[SevenNet-l3i5+D3(BJ) (machine-learned potential)] Zr2SO3I4 in P1: atomic volume = 27.8 Å³/atom
[r2SCAN+SOC] (0001)-oriented Cs2TaBr6 surface in P-3m1, 18.8 Å film: surface formation energy = 0.05 J/m²
[GGA-PBEsol] Mn2Ga2Si, film, in (0001) orientation,, about 10 Å thick (on the ordered crystal's own axes), with Al for the outermost Ga: net magnetization = 0.70 μB/atom
[DFT-LDA] NbWCl8 in C2 (remark: doubtful: it includes the strain energy of another functional's geometry): formation energy referenced to the C2/m phases of WCl4 and NbCl4 = 8.675 meV/atom